Simulation summary

AgGa6Sn (space group #65), Cmmm configuration by BEEF-vdW (remark: doubtful: it includes the strain energy of another functional's geometry) -> ΔHf 0.1 eV atom⁻¹
CsLiSe (space group #63) by HSE06 -> ΔHf -1.2 eV atom⁻¹
NpSbSe (space group P4/nmm) by r2SCAN -> ΔHf -1.4 eV atom⁻¹
Ca2BiTaO6 (space group Fm-3m) by WC (remark: doubtful: it includes the strain energy of another functional's geometry) -> ΔHf -2.3 eV atom⁻¹